| Crystal | Symmetry | Case | Functional | Remark | Result |
|---|---|---|---|---|---|
| NbW2Si6 | C2/m | (110) surface, 8.6 Å film | DFT-PBE | - | mean nearest-neighbour (NN) spacing 2.526 Å; slab thickness between the outermost nuclei 8.127 Å; minimum atomic pair distance r_min 2.426 Å |
| (11-20)-oriented hexagonal La2O2S surface | P-3m1 | d_slab = 8.1 Å | DFT-PBE | - | mean nearest-neighbour (NN) spacing 2.428 Å; slab thickness between the outermost nuclei 6.207 Å; minimum atomic pair distance r_min 2.273 Å |
| NiSi | - | (001) film, t ≈ 8 Å, outermost Ni atoms replaced with Pd | DFT-PBEsol | - | mean nearest-neighbour (NN) spacing 2.282 Å; vertical distance between the top and bottom atoms 7.363 Å; nearest-neighbour separation between a substitutional atom and the host film 2.402 Å |
| (11-20)-oriented NbVC2 surface | P-6m2 | d_slab = 5.9 Å | DFT-PBEsol | - | mean nearest-neighbour (NN) spacing 1.990 Å; slab thickness between the outermost nuclei 4.396 Å; minimum atomic pair distance r_min 1.897 Å |
| (1 1 0)-oriented InYN2 surface | P4/mmm | d_slab = 7.2 Å | DFT-PBE | - | mean nearest-neighbour (NN) spacing 2.346 Å; slab thickness between the outermost nuclei 4.788 Å; minimum atomic pair distance r_min 2.308 Å |
| MoPt2 | Immm | (001) surface, 8.3 Å film | DFT-PBEsol | - | mean nearest-neighbour (NN) spacing 2.686 Å; slab thickness between the outermost nuclei 6.702 Å; minimum atomic pair distance r_min 2.666 Å |
| (1 0 0)-oriented RuTiO4 surface | P-42_1m | d_slab = 4.7 Å | DFT-PBE | - | mean nearest-neighbour (NN) spacing 1.837 Å; slab thickness between the outermost nuclei 4.424 Å; minimum atomic pair distance r_min 1.797 Å |
| Co2B | I4/mcm | (101) surface, 6.5 Å film | DFT-PBE | - | mean nearest-neighbour (NN) spacing 2.039 Å; slab thickness between the outermost nuclei 5.230 Å; minimum atomic pair distance r_min 1.975 Å |
| Ru2PtNi | C2/m | (010) surface, 4.0 Å film | DFT-PBE | - | mean nearest-neighbour (NN) spacing 2.497 Å; slab thickness between the outermost nuclei 2.692 Å; minimum atomic pair distance r_min 2.375 Å |
| (11-20)-oriented SnInAg surface | P3m1 | d_slab = 3.5 Å | DFT-r2SCAN | - | mean nearest-neighbour (NN) spacing 2.733 Å; slab thickness between the outermost nuclei 2.435 Å; minimum atomic pair distance r_min 2.712 Å |
| Ga3SeS2 | C2/m | sheet, 3L | PBE+D3(BJ) | - | mean nearest-neighbour (NN) spacing 2.381 Å; vertical distance between the top and bottom atoms 20.57 Å; average interlayer spacing 7.808 Å |
| TiMoCoAu | P4mm | (110) surface, 4.5 Å film | DFT-PBE | - | mean nearest-neighbour (NN) spacing 2.478 Å; slab thickness between the outermost nuclei 2.381 Å; minimum atomic pair distance r_min 2.291 Å |
| (11-20)-oriented MoHfCN surface | P3m1 | d_slab = 4.5 Å | DFT-PBEsol | - | mean nearest-neighbour (NN) spacing 2.068 Å; slab thickness between the outermost nuclei 3.034 Å; minimum atomic pair distance r_min 2.011 Å |
| (1 0 0)-oriented AlGaInAs3 surface | Imm2 | d_slab = 8.2 Å | DFT-PBEsol | - | mean nearest-neighbour (NN) spacing 2.476 Å; slab thickness between the outermost nuclei 6.783 Å; minimum atomic pair distance r_min 2.423 Å |
| (1 1 1)-oriented Fe surface | Fm-3m | d_slab = 9.8 Å | DFT-PBEsol | doubtful | mean nearest-neighbour (NN) spacing 2.376 Å; slab thickness between the outermost nuclei 7.810 Å; minimum atomic pair distance r_min 2.368 Å |
| (1 1 0)-oriented MoB4 surface | Immm | d_slab = 7.6 Å | DFT-PBEsol | - | mean nearest-neighbour (NN) spacing 1.823 Å; slab thickness between the outermost nuclei 5.621 Å; minimum atomic pair distance r_min 1.677 Å |
| (11-20)-oriented wurtzite ZnS surface | P6_3mc | d_slab = 7.6 Å | DFT-PBEsol | - | mean nearest-neighbour (NN) spacing 2.263 Å; slab thickness between the outermost nuclei 5.957 Å; minimum atomic pair distance r_min 2.238 Å |
| MoGeSi | I4mm | (100) surface, 4.9 Å film | DFT-PBEsol | - | mean nearest-neighbour (NN) spacing 2.583 Å; slab thickness between the outermost nuclei 3.308 Å; minimum atomic pair distance r_min 2.559 Å |
| tetragonal SrHfO3 | I4/mcm | (100) surface, 8.6 Å film | DFT-PBEsol | - | mean nearest-neighbour (NN) spacing 2.107 Å; slab thickness between the outermost nuclei 7.620 Å; minimum atomic pair distance r_min 1.930 Å |
| (0 1 0)-oriented Al4InAs4Sb surface | Imm2 | d_slab = 6.2 Å | DFT (LDA) | - | mean nearest-neighbour (NN) spacing 2.480 Å; slab thickness between the outermost nuclei 4.834 Å; minimum atomic pair distance r_min 2.432 Å |
| (0 0 1)-oriented rutile-type IrO2 surface | - | d_slab = 7.9 Å | DFT-PBEsol | - | mean nearest-neighbour (NN) spacing 1.924 Å; slab thickness between the outermost nuclei 6.347 Å; minimum atomic pair distance r_min 1.891 Å |
| ordered FeSe0.75S0.25 | - | sheet | DFT-PBE | doubtful | mean nearest-neighbour (NN) spacing 2.213 Å; vertical distance between the top and bottom atoms 2.785 Å; lattice parameter a 5.173 Å; S–neighbour distance averaged over the 4 closest atoms 2.157 Å; Se–neighbour distance averaged over the 4 closest atoms 2.307 Å |
| (11-20)-oriented Al3CuNi surface | P-3m1 | d_slab = 8.1 Å | DFT-r2SCAN | - | mean nearest-neighbour (NN) spacing 2.407 Å; slab thickness between the outermost nuclei 6.390 Å; minimum atomic pair distance r_min 2.376 Å |
| (1 1 0)-oriented ordered Zn0.5Cd0.5O surface | P4/mmm | d_slab = 6.8 Å | DFT-r2SCAN | - | mean nearest-neighbour (NN) spacing 2.160 Å; slab thickness between the outermost nuclei 4.724 Å; minimum atomic pair distance r_min 2.053 Å |